According to MACE-MPA-0 (machine-learned potential), MnPd5 in Amm2, no. 38 ([100] axis strained uniaxially by +1.5%) has an energy relative to the unstrained cell of 2.103 meV/atom and a uniaxial stress, positive in tension of 2.891 GPa.

According to rev-vdW-DF2, TiS3 in P21/m, no. 11 (shear strain of +3.6% between the [100] and [010] directions) has an energy relative to the unstrained cell of 2.307 meV/atom and a shear stress of 1.142 GPa.

At the MACE-MPA-0 (machine-learned potential) level, Y5C in R-3m, no. 166 ([1-100] axis strained uniaxially by -1.2%) shows an energy relative to the unstrained cell of 1.065 meV/atom and a uniaxial stress, positive in tension of -1.025 GPa.

At the DFT (PBEsol) level, Ba2UP2O10 in C2/m, no. 12 ((100)-plane biaxial strain: +1.5%) shows an energy relative to the unstrained cell of 1.750 meV/atom and a mean in-plane stress, positive in tension of 1.167 GPa.

According to DFT (PBEsol), a 2D sheet of CdSnSeTe (in-plane εxx = εyy = +1%) has an energy relative to the unstrained cell of 0.724 meV/atom and a mean in-plane stress, positive in tension of 0.445 N/m.

According to PET-OMat-S (machine-learned potential), CoFe3Ni4 in P4/mmm, no. 123 (shear strain of +3% between the [100] and [001] directions) has an energy relative to the unstrained cell of 3.810 meV/atom and a shear stress of 3.675 GPa.

At the HSE06 hybrid DFT level, SrPd2AsP3 in Imm2, no. 44 ((010) biaxial strain, ε∥ = +1.6%, ε⊥ = 0) shows an energy relative to the unstrained cell of 6.951 meV/atom and a mean in-plane stress, positive in tension of 3.288 GPa.

At the DFT (PBEsol) level, In4GaAlN6 in P3, no. 143 (shear strain of +4.5% between the [11-20] and [1-100] directions) shows an energy relative to the unstrained cell of 5.937 meV/atom and a shear stress of 3.060 GPa.

According to DFT (PBEsol), chalcopyrite CuGaS2 ((110)-plane biaxial strain: -2.4%) has an energy relative to the unstrained cell of 11.97 meV/atom and a mean in-plane stress, positive in tension of -4.029 GPa.

According to DFT (PBEsol), Mg2Hg6S5Se3 in P3m1, no. 156 ((11-20)-plane biaxial strain: +1.2%) has an energy relative to the unstrained cell of 1.538 meV/atom and a mean in-plane stress, positive in tension of 0.838 GPa.

According to DFT (PBEsol), ScBiO3 in Cc (-0.75% uniaxial strain along [001]) has an energy relative to the unstrained cell of 0.476 meV/atom and a uniaxial stress, positive in tension of -1.331 GPa.

According to PET-OMat-S (machine-learned potential), MnPd11 in Immm (+1.6% biaxial strain in the (001) plane) (remark: not the ground state) has an energy relative to the unstrained cell of 2.595 meV/atom and a mean in-plane stress, positive in tension of 1.739 GPa.

At the rev-vdW-DF2 level, β-GaSe in P63/mmc (-2% uniaxial strain along [11-20]) shows an energy relative to the unstrained cell of 2.851 meV/atom and a uniaxial stress, positive in tension of -1.778 GPa.

At the vdW-DF3-opt1 level, ScBiO4 in Cmmm, no. 65 ((010)-plane biaxial strain: +0.5%) shows an energy relative to the unstrained cell of 0.753 meV/atom and a mean in-plane stress, positive in tension of 2.126 GPa.

At the r2SCAN meta-GGA level, Cd3Hg2Se2Te3 in Cm, no. 8 ((001) biaxial strain, ε∥ = +1.6%, ε⊥ = 0) shows an energy relative to the unstrained cell of 4.642 meV/atom and a mean in-plane stress, positive in tension of 1.501 GPa.

At the PET-MAD-S 1.6 (machine-learned potential) level, Ni3Ga in I4/mmm, no. 139 ([110] axis strained uniaxially by -0.75%) shows an energy relative to the unstrained cell of 0.407 meV/atom and a uniaxial stress, positive in tension of -1.497 GPa.

At the MACE-MPA-0 (machine-learned potential) level, MgZn4Se2Te3 in R3m, no. 160 ([11-20] axis strained uniaxially by -1%) shows an energy relative to the unstrained cell of 0.472 meV/atom and a uniaxial stress, positive in tension of -0.536 GPa.

At the PET-MAD-S 1.6 (machine-learned potential) level, NbAg2 in P6/mmm, no. 191 (shear strain of +2.25% between the [0001] and [1-100] directions) shows an energy relative to the unstrained cell of 0.629 meV/atom and a shear stress of 0.530 GPa.

According to GFN1-xTB (tight binding), Ti4AlN3 MAX phase (shear strain of +3.6% between the [1-100] and [11-20] directions) has an energy relative to the unstrained cell of 3.964 meV/atom and a shear stress of 3.482 GPa.

At the PET-MAD-S 1.6 (machine-learned potential) level, Na2HgSnS2Te2 in Fmm2, no. 42 ([001] axis strained uniaxially by +1.5%) shows an energy relative to the unstrained cell of 0.491 meV/atom and a uniaxial stress, positive in tension of 0.333 GPa.

At the DFT-LDA level, GeSb2Te4 in R3m, no. 160 (shear strain of +0.75% between the [1-100] and [0001] directions) shows an energy relative to the unstrained cell of 0.101 meV/atom and a shear stress of 0.149 GPa.

At the r2SCAN meta-GGA level, Rh2CoPtAl4 in R-3m, no. 166 ((0001)-plane biaxial strain: +1%) (remark: doubtful) shows an energy relative to the unstrained cell of 3.242 meV/atom and a mean in-plane stress, positive in tension of 3.891 GPa.

At the r2SCAN meta-GGA level, La2Sc4As2S in Cm, no. 8 ((001)-plane biaxial strain: -2.4%) shows an energy relative to the unstrained cell of 9.536 meV/atom and a mean in-plane stress, positive in tension of -2.615 GPa.

At the r2SCAN+D3(BJ) level, WMo2S2Se4 in Cm, no. 8 ((001)-plane biaxial strain: -1.2%) shows an energy relative to the unstrained cell of 2.440 meV/atom and a mean in-plane stress, positive in tension of -1.599 GPa.